| Compound | Symmetry | System | Method | Remark | Result |
|---|---|---|---|---|---|
| Ag-In-Sn compound Ag8In2Sn | No. 12 | (001)-oriented surface, d_slab = 12.7 Å | hybrid DFT (HSE06) | doubtful: it includes the strain energy of another functional's geometry | surface energy 0.86 J/m2 |
| Ti-Cu-Al compound Ti2CuAl3 | No. 194 | (10-10)-oriented surface, d_slab = 13.3 Å | hybrid DFT (HSE06) | - | density of states within about 0.2 eV of the Fermi level 0.347 states/eV per atom; spin polarisation near the Fermi level -34.78 %; largest spin moment on one atom 1.113 μB |
| Np-Ni-In compound Np2Ni2In | No. 127 | (100)-oriented surface, d_slab = 3.5 Å | LDA+SOC | not the ground state | work function 3.18 eV |
| LaH2Cl | - | neutral lanthanum vacancy in a sheet, 72-atom supercell | HSE12s | - | net spin moment of the cell 1 μB; largest spin moment on one atom 0.041 μB |
| tin ditelluride | No. 164 | neutral tellurium vacancy, 27-atom supercell | rVV10 | doubtful | density of states within about 0.4 eV of the Fermi level 0.585 states/eV per atom |
| NiBiSe | P213 | (001) surface, 12.3 Å film | TM | - | density of states within about 0.2 eV of the Fermi level 0.530 states/eV per atom |
| strontium palladium germanide (Sr3Pd2Ge4) | - | slab cut parallel to the (110) plane, film thickness ~8 Å, plane indexed on the ordered lattice, Ni replacing the outermost Pd atoms | DFT (PBEsol) | - | mean distance to the nearest neighbour 2.571 Å; height between the outermost atoms 6.247 Å; distance from a replaced site to the nearest atom of the rest of the film 2.264 Å |
| Sr3FeCu2O9 | P-3 | neutral Cu vacancy, 45-atom cell | DFT (PBEsol) | - | density of states within about 0.4 eV of the Fermi level 0.595 states/eV per atom; spin polarisation near the Fermi level -20.09 %; net spin moment of the cell 13.1 μB; largest spin moment on one atom 2.146 μB |
| Mn-Fe-Ni compound MnFe3Ni | No. 107 | - | DFT (PBEsol) | - | density of states within about 0.2 eV of the Fermi level 1.574 states/eV per atom; spin polarisation near the Fermi level -23.36 %; elastic constant C11 200.2 GPa; elastic constant C12 201.6 GPa; elastic constant C13 193.0 GPa; elastic constant C33 219.9 GPa |
| ordered VMo0.5W0.5O5 | No. 81 | - | WC | - | net magnetic moment 0.10 μB/atom |
| Pd-Al compound PdAl3 | No. 62 | tin replacing aluminum (9-fold site), 1/24 substitution | DFT (r2SCAN) | - | substitution energy 0.68 eV |
| CZTS | No. 82 | calcium replacing zinc, 1/4 substitution | DFT (r2SCAN) | - | theoretical widest gap near the Fermi level 0.546 eV; theoretical gap between filled and empty levels 0.546 eV |